First-principles data

crystal & case & functional & remark & result \\
\hline
α-cristobalite SiO2(101) with 4.9 single silanols per nm² & C atom (in a molecule with no bond to the surface; bonded to H, O and 2 C) of intact adsorbed iPrOH, coverage 0.61 per nm² & r2SCAN ΔSCF on r2SCAN+rVV10 geometries & its lab check passed, but had no case like this & C 1s BE (vs. E_vac of the adsorbate-free surface, one-point calibration to experiment) 292.51 eV \\
pristine Ru(0001) & C atom (in C2H6FSi; bonded to 3 H and Si; one of 2 alike) of reacted SiMe3F (split into C2H6FSi (on Ru) and CH3 (on Ru)), θ = 0.99 nm⁻² & RPBE ΔSCF on r2SCAN+rVV10 geometries & its lab check passed, but had no case like this; other products may be lower & C 1s binding energy (referenced to the Fermi level, calibrated to one measured line) 283.77 eV \\
Ir(111) with one fcc-bound O atom per four top-layer Ir atoms (2×2 periodicity) & C atom (bonded to 3 H and C) of intact adsorbed Pt(MeCp)Me3, θ = 0.98 nm⁻² & r2SCAN ΔSCF on r2SCAN+rVV10 geometries & its lab check passed, but had no case like this & C 1s binding energy (referenced to the Fermi level, calibrated to one measured line) 285.11 eV \\
Si(100)-(2×1):H,OH with one of each on every dimer and all OH along the same edge of the row & C atom (in C3H7O; bonded to 3 H and C; one of 2 alike) of reacted acetone (turned into C3H7O (with H from the slab, on Si)), θ = 0.85 nm⁻² & PBEsol ΔSCF on r2SCAN+rVV10 geometries & other products may be lower & C 1s BE (vs. E_vac of the adsorbate-free surface, one-point calibration to experiment) 289.06 eV \\